| formula | case | functional | remark | result |
|---|---|---|---|---|
| pristine TiN(100) | reaction [C6H6N]* + SiH3(NSi2H6) → NSi2H6* + [C6H6N]SiH3 at a full inhibitor layer of aniline (bound by aniline → C6H6N* + ½ H2; 4.5 per nm²), 1.78 nm² cell | rev-vdW-DF2//r2SCAN+rVV10 | not checked against measurements; a higher saddle may lie on the way; other bonds change too; the top may be a constrained point on the way into the layer | ETS − E(separated reactants) 2.65 eV |
| amorphous HfO2 surface bearing 6.7 OH groups per nm² | reaction [C6H4N3]* + Hf(NMe2)4 → NMe2* + [C6H4N3]Hf(NMe2)3* (Hf(NMe2)4 = tetrakis(dimethylamido)hafnium) at a full inhibitor layer of benzotriazole (bound by benzotriazole + OH* → C6H4N3* + H2O; 4.2 per nm²), 1.19 nm² cell | rev-vdW-DF2//r2SCAN+rVV10 | not checked against measurements; from a constrained structure, not a true saddle; one patch of a glass that a learned potential made | ETS − E(separated reactants) 1.69 eV; Ea from the adsorbed state 2.42 eV |
| pristine Cu(111) | reaction [CH3O3S]* + Hf(NMe2)4 → NMe2* + [CH3O3S]Hf(NMe2)3* (Hf(NMe2)4 = tetrakis(dimethylamido)hafnium) at a full inhibitor layer of methanesulfonic acid (bound by MeSO3H → CH3SO3* + ½ H2; 5.4 per nm²), 1.48 nm² cell | r2SCAN+rVV10 | not checked against measurements; a lower path may exist; an inhibitor lifts off the surface, over an unknown barrier; from a constrained structure, not a true saddle; includes a rearrangement of the surface; other bonds change too; the reference layer relaxed to a lower form; the top may be a constrained point on the way into the layer | ETS − E(separated reactants) 0.21 eV |
| bare W(110) | reaction Zr(NMe2)4 → Zr(NMe2)3* + NMe2* (Zr(NMe2)4 = tetrakis(dimethylamido)zirconium) at a full inhibitor layer of butanethiol (bound by BuSH → C4H9S* + ½ H2; 6.1 per nm²), less one molecule per cell,, 1.48 nm² cell | optB88-vdW//r2SCAN+rVV10 | not checked against measurements; a surface atom is drawn up, over an unknown barrier; from a constrained structure, not a true saddle; the reference layer relaxed to a lower form | ETS − E(separated reactants) 4.56 eV; Ea from the adsorbed state 5.45 eV; TS energy on the inhibited surface relative to that on the uninhibited surface, each at its best site 7.68 eV |
| pristine Ru(0001) | reaction [C12H28NSi]* + Ru(EtCp)2 → EtCp* + [C12H28NSi]Ru(EtCp)* (Ru(EtCp)2 = bis(ethylcyclopentadienyl)ruthenium) at a full inhibitor layer of (dimethylamino)dimethyl(octyl)silane (bound by SiMe2(nOct)(NMe2) → SiC12H28N* + ½ H2; 1.9 per nm²), less one molecule per cell,, 1.57 nm² cell | optB88-vdW//r2SCAN+rVV10 | not checked against measurements; a structure isn't fully relaxed; from a constrained structure, not a true saddle; the reference layer relaxed to a lower form | ETS − E(separated reactants) 3.15 eV; Ea from the adsorbed state 4.43 eV |
| amorphous SiO2 surface bearing 4.1 OH groups per nm² | reaction O-H* + AlHMe2 → O-AlHMe* + CH4 (AlHMe2 = hydridodimethylaluminium) at a full inhibitor layer of (dimethylamino)trimethylsilane (bound by SiMe3(NMe2) + H* → SiC3H9* + C2H7N; 2.8 per nm²), 1.45 nm² cell | r2SCAN+rVV10 | not checked against measurements; one patch of a glass that a learned potential made; the slab has a lower form | ETS − E(separated reactants) 0.05 eV; Ea from the adsorbed state 0.85 eV; TS energy on the inhibited surface relative to that on the uninhibited surface, each at its best site 1.08 eV; energy of the adsorbed products relative to the separated reactants -1.95 eV; reaction energy to the fully separated products, referenced to the separated reactants -2.06 eV |
| hydroxylated (-111) surface of monoclinic ZrO2, with 4.5 bridging OH groups per nm² | reaction [C4H8O]H* + MoCl5 → [C4H8O]MoCl4* + HCl at a full inhibitor layer of butanal (bound by butanal + H* → C4H9O*; 3.0 per nm²), less one molecule per cell,, 1.33 nm² cell | r2SCAN+rVV10 | not checked against measurements; other bonds change too | ETS − E(separated reactants) -1.13 eV; Ea from the adsorbed state 0.47 eV; reaction energy to the fully separated products, referenced to the separated reactants -1.91 eV |
| pristine Mo(110) | reaction [C5H14NSi]* + Si(OH)(OtBu)3 → OH* + [C5H14NSi]Si(OtBu)3* (Si(OH)(OtBu)3 = tris(tert-butoxy)(hydroxy)silane) at a full inhibitor layer of (dimethylamino)trimethylsilane (bound by SiMe3(NMe2) → SiC5H14N* + ½ H2; 2.0 per nm²), 1.54 nm² cell | r2SCAN+rVV10 | not checked against measurements; from a constrained structure, not a true saddle | ETS − E(separated reactants) 3.07 eV; Ea from the adsorbed state 3.82 eV |
| amorphous MoO3 with an OH density of 4.1 nm⁻², as a model of native Mo oxide | reaction O-H* + HfCl4 → O-HfCl3* + HCl at a full inhibitor layer of pyridine (bound by pyridine → C5H4N* + H*; 2.0 per nm²), 1.46 nm² cell | rev-vdW-DF2//r2SCAN+rVV10 | not checked against measurements; from a constrained structure, not a true saddle; its electronic state is in doubt; one patch of a glass that a learned potential made | ETS − E(separated reactants) -1.06 eV; Ea from the adsorbed state 0.77 eV; TS energy on the inhibited surface relative to that on the uninhibited surface, each at its best site -0.57 eV |
| (2×1)-reconstructed Si0.5Ge0.5(100) with each dimer atom capped by one Cl | reaction Cl* + PH2(tBu) → PH(tBu)* + HCl (PH2(tBu) = (tert-butyl)phosphine), 1.22 nm² cell | optB88-vdW//r2SCAN+rVV10 | r2SCAN+rVV10 missed its lab check on barriers; one random arrangement of the alloy | ETS − E(separated reactants) 0.31 eV; largest barrier from any local minimum along the path 0.79 eV |